Y-Zn-Ga compound YZnGa2 (space group P4/mmm), lanthanum replacing yttrium (La_Y), sublattice concentration 1/8
functional: DFT-r2SCAN
density of states within about 0.4 eV of the Fermi energy: 0.344 states/eV per atom

Au-Ag compound Au6Ag (space group P4/mmm), platinum replacing gold (Pt_Au) (12-fold site), sublattice concentration 1/24
functional: r2SCAN+SOC
density of states within about 0.4 eV of the Fermi energy: 0.281 states/eV per atom

Ba-Mg-Zn-Ga compound Ba2MgZn3Ga4 (space group P-4m2), neutral barium self-interstitial (Ba_i), supercell of 30 atoms
functional: r2SCAN+SOC
density of states within about 0.4 eV of the Fermi energy: 0.407 states/eV per atom

niobium sulfide (NbS2), bismuth replacing niobium (Bi_Nb) in a sheet, sublattice concentration 1/12
functional: DFT-PBEsol
density of states within about 0.4 eV of the Fermi energy: 0.395 states/eV per atom

Ti2ZnN MAX phase, mercury replacing zinc (Hg_Zn), Hg doping level: 25%
functional: AM05
density of states within about 0.4 eV of the Fermi energy: 0.546 states/eV per atom

Ba2YSnO6 (space group Fm-3m), S substituting for O, 1 in 18
functional: HSE03
density of states within about 0.4 eV of the Fermi energy: 0.107 states/eV per atom

lanthanum tin oxide (LaSnO) (space group P4/nmm)
functional: HISS
density of states within about 0.4 eV of the Fermi energy: 0.177 states/eV per atom

TiNb3C2N2 (space group R3m)
functional: DFT-r2SCAN
density of states within about 0.4 eV of the Fermi energy: 0.310 states/eV per atom

Mg-Y-Ag compound Mg2YAg (space group Cmcm), scandium replacing yttrium (Sc_Y), sublattice concentration 1/8
functional: DFT-PBEsol
density of states within about 0.4 eV of the Fermi energy: 0.654 states/eV per atom

Co2FeAl (space group Fm-3m), Ag substituting for Co, 12.5% Ag
functional: DFT (LDA)
density of states within about 0.4 eV of the Fermi energy: 0.827 states/eV per atom
total magnetic moment per cell: 18.83 μ_B
maximum spin magnetic moment on a single atom: 2.627 μ_B

SrMgPdSi2 (space group I-4m2), Pt substituting for Pd, 1 in 5
functional: DFT-r2SCAN
density of states within about 0.4 eV of the Fermi energy: 0.327 states/eV per atom

Rh-Pd compound RhPd3 (space group Pm-3m), neutral interstitial hydrogen (H_i), supercell of 32 atoms
functional: DFT-r2SCAN
density of states within about 0.4 eV of the Fermi energy: 1.537 states/eV per atom

W2Ir3Zn (space group P4/mmm), neutral N interstitial, 24-atom cell
functional: DFT-HSE06
density of states within about 0.4 eV of the Fermi energy: 0.339 states/eV per atom

Ta-Nb-Ir compound Ta4NbIr5 (space group P4/mmm), scandium replacing tantalum (Sc_Ta) (site 2 of 2), sublattice concentration 1/16
functional: DFT-r2SCAN
density of states within about 0.4 eV of the Fermi energy: 0.733 states/eV per atom

U-Al compound UAl3 (space group Pm-3m), tin replacing aluminum (Sn_Al), sublattice concentration 1/24
functional: DFT-HSE06
remark: not the ground state
density of states within about 0.4 eV of the Fermi energy: 0.386 states/eV per atom
spin polarization near the Fermi level: 10.55 %
maximum spin magnetic moment on a single atom: 2.415 μ_B

rock-salt GaTe (space group Fm-3m), Ge substituting for Ga, 1 in 27
functional: vdW-DF3-opt2
remark: doubtful
density of states within about 0.4 eV of the Fermi energy: 0.474 states/eV per atom

AlB2-type YSi2, arsenic replacing silicon (As_Si), As doping level: 6.25%
functional: DFT-PBEsol
density of states within about 0.4 eV of the Fermi energy: 0.500 states/eV per atom

HfTi2Bi (space group P21/m)
functional: DFT-r2SCAN
density of states within about 0.4 eV of the Fermi energy: 0.741 states/eV per atom

TaWS2Se2 (space group P3m1), Sb substituting for W, 1 in 4
functional: r2SCAN+D3(BJ)
density of states within about 0.4 eV of the Fermi energy: 0.418 states/eV per atom

ZrPd3Ge3Si (space group Pm), neutral silicon on the germanium site (Si_Ge) (next to 4 Ge, 5 Pd and 1 Zr), supercell of 32 atoms
functional: DFT-r2SCAN
density of states within about 0.4 eV of the Fermi energy: 0.453 states/eV per atom

delafossite PdCoO2
functional: rMS-RPBEl
density of states within about 0.4 eV of the Fermi energy: 0.173 states/eV per atom

Y-Sc-Ag-In compound YScAgIn (space group F-43m), neutral silver vacancy (V_Ag), supercell of 32 atoms
functional: DFT-PBEsol
density of states within about 0.4 eV of the Fermi energy: 0.896 states/eV per atom

La-Ru-Au compound La5Ru2Au (space group Fmmm), neutral ruthenium vacancy (V_Ru), supercell of 32 atoms
functional: r2SCAN+SOC
density of states within about 0.4 eV of the Fermi energy: 0.955 states/eV per atom

Mg4IrNiIn2 (space group P-6m2)
functional: r2SCAN+rVV10
density of states within about 0.4 eV of the Fermi energy: 0.476 states/eV per atom

Zr3TiSeTe7 (space group P3m1)
functional: HSE12
density of states within about 0.4 eV of the Fermi energy: 0.196 states/eV per atom

Nb-In compound Nb5In (space group P4/mmm), neutral niobium vacancy (V_Nb) (next to 14 Nb), supercell of 24 atoms
functional: r2SCAN+D3(BJ)-ATM
density of states within about 0.4 eV of the Fermi energy: 0.887 states/eV per atom

Ge5Te6 (space group C2/m)
functional: DFT-r2SCAN
density of states within about 0.4 eV of the Fermi energy: 0.487 states/eV per atom

tantalum molybdenum silicide (TaMo2Si6) (space group C222), neutral silicon vacancy (V_Si) (next to 2 Mo, 5 Si and 3 Ta), supercell of 36 atoms
functional: DFT-HSE06
density of states within about 0.4 eV of the Fermi energy: 0.270 states/eV per atom

scandium zirconium tin carbide (ScZrSnC) (space group P-6m2)
functional: HISS
density of states within about 0.4 eV of the Fermi energy: 0.285 states/eV per atom

Sr2MgAu4In3 (space group C222), Pt substituting for Au (site 1 of 3), 1 in 12
functional: HSE12
density of states within about 0.4 eV of the Fermi energy: 0.391 states/eV per atom

YAuSi (space group P-6m2), neutral Si-on-Au antisite, 36-atom cell
functional: DFT-HSE06
density of states within about 0.4 eV of the Fermi energy: 0.388 states/eV per atom

MgCu3Ga2 (space group P63/mmc), Sn substituting for Mg, 1 in 6
functional: DFT-HSE06
density of states within about 0.4 eV of the Fermi energy: 0.258 states/eV per atom